DFT results

Calculations on Sr2In6Pb intermetallic [P-3m1, no. 164] with AM05 yield a density of states within about 0.2 eV of the Fermi energy of 0.462 states/eV per atom.

Calculations on scandium hafnium nitride (Sc2Hf3N4) [P-3m1, no. 164] with r²SCAN yield a density of states within about 0.2 eV of the Fermi energy of 0.278 states/eV per atom.

With HSE06, we obtain for MoZn intermetallic [I4/mmm, no. 139] a density of states within about 0.2 eV of the Fermi energy of 0.250 states/eV per atom.

With GGA-PBEsol, we obtain for hafnium zirconium nitride (HfZr4N5) [I4/mmm, no. 139] a density of states within about 0.2 eV of the Fermi energy of 0.322 states/eV per atom.

With r2SCAN+SOC, we obtain for tungsten nitride (WN2) [R-3m, no. 166] a density of states within about 0.2 eV of the Fermi energy of 0.337 states/eV per atom and a ⟨v_F⟩ of 4.981 10⁵ m/s.

Calculations on Mg2RhAl3 intermetallic [R-3m, no. 166] (under an applied pressure of 10 GPa) with GGA-PBEsol yield a density of states within about 0.2 eV of the Fermi energy of 0.310 states/eV per atom.

With optPBE-vdW, we obtain for Ti4W5 [I4/mmm] a density of states within about 0.2 eV of the Fermi energy of 1.318 states/eV per atom.

Calculations on Gd2AgZn intermetallic [P4/mmm, no. 123] (-1% biaxial strain parallel to (001)) with MS-B86bl yield a density of states within about 0.2 eV of the Fermi energy of 0.737 states/eV per atom, a ⟨v_F⟩ of 3.469 10⁵ m/s, a degree of spin polarisation around E_F of 18.59 % and a maximum spin magnetic moment on a single atom of 7.016 μ_B.

Calculations on AgInSeTe [R3m] (-2.4% biaxial strain in the (0001) plane) with LAK yield a density of states within about 0.2 eV of the Fermi energy of 0.231 states/eV per atom.

Calculations on hafnium platinum nickel silicide (Hf2PtNiSi4) [Pm, no. 6] (-1.5% biaxial strain parallel to (001)) with AM05 yield a density of states within about 0.2 eV of the Fermi energy of 0.265 states/eV per atom, an E(ε) − E(0) of 5.107 meV per atom and an average of the two in-plane principal stresses (tension taken as positive) of -3.789 GPa.

Calculations on Ru2N [I41/amd] with HSE06 yield a density of states within about 0.2 eV of the Fermi energy of 0.806 states/eV per atom.

With MS0, we obtain for Mn2Pt5Co intermetallic [P3m1, no. 156] (+3% biaxial strain parallel to (0001)) a density of states within about 0.2 eV of the Fermi energy of 0.825 states/eV per atom, a degree of spin polarisation around E_F of 36.40 % and a maximum spin magnetic moment on a single atom of 3.994 μ_B.

Calculations on Ir4MgZnHf2 intermetallic [I4/mmm, no. 139] (at the lattice parameters of Ir4MgZnAl2) with SCAN yield a density of states within about 0.2 eV of the Fermi energy of 0.148 states/eV per atom.

Calculations on NiPt6In intermetallic [P4/mmm, no. 123] (+2% biaxial strain parallel to (100)) with GGA-PBEsol yield a density of states within about 0.2 eV of the Fermi energy of 1.283 states/eV per atom, an E(ε) − E(0) of 8.220 meV per atom and an average of the two in-plane principal stresses (tension taken as positive) of 4.072 GPa.

Calculations on Ca2Au2Ga3Al intermetallic [Cm, no. 8] (ε = +3.6% along [100], all other strain components zero) with r²SCAN yield a density of states within about 0.2 eV of the Fermi energy of 0.280 states/eV per atom, an E(ε) − E(0) of 9.406 meV per atom and a uniaxial tensile stress (negative in compression) of 4.185 GPa.

Calculations on SnZr2Te3Se3 [P3m1, no. 156] with r2SCAN-L yield a density of states within about 0.2 eV of the Fermi energy of 0.201 states/eV per atom.

With r²SCAN, we obtain for lanthanum manganese zinc silicide (La2Mn3ZnSi4) [P-4m2, no. 115] a density of states within about 0.2 eV of the Fermi energy of 0.469 states/eV per atom, a degree of spin polarisation around E_F of -41.14 % and a maximum spin magnetic moment on a single atom of 3.497 μ_B.

With MS1, we obtain for Mg3Pt3Al2 [Immm] (on the lattice of Mg3Pt3Zn2) a density of states within about 0.2 eV of the Fermi energy of 0.348 states/eV per atom.

Calculations on InGa2AlP2N2 [P2, no. 3] (uniaxial [010] strain of -1%) with AM05 yield a density of states within about 0.2 eV of the Fermi energy of 0.061 states/eV per atom.

Calculations on CoPd5 intermetallic [Cmmm, no. 65] (under an applied pressure of 7.5 GPa) with GGA-PBEsol yield a density of states within about 0.2 eV of the Fermi energy of 1.374 states/eV per atom, a degree of spin polarisation around E_F of -51.36 % and a maximum spin magnetic moment on a single atom of 2.073 μ_B.

With r2SCAN+rVV10, we obtain for Sn3S4Te2 [P3m1] a density of states within about 0.2 eV of the Fermi energy of 0.264 states/eV per atom.

Calculations on hafnium germanide (Hf3Ge2) [P4/mbm, no. 127] (-2.4% biaxial strain parallel to (001)) with rSCAN yield a density of states within about 0.2 eV of the Fermi energy of 0.590 states/eV per atom.

Calculations on silver fluoride (AgF2) [Cmce, no. 64] with r²SCAN yield a density of states within about 0.2 eV of the Fermi energy of 0.551 states/eV per atom.

With GGA-PBEsol, we obtain for Ba2CdGa7 [P-4m2] a density of states within about 0.2 eV of the Fermi energy of 0.303 states/eV per atom.